First-principles data

| formula | symmetry | functional | avg. Bader vol. (Sc) [Å3] | avg. Bader vol. (Pd) [Å3] | avg. Bader vol. (P) [Å3] |
|---|---|---|---|---|---|
| ScPdP | P2₁/m, monoclinic | r²SCAN | 10.5 | 17.7 | 19.2 |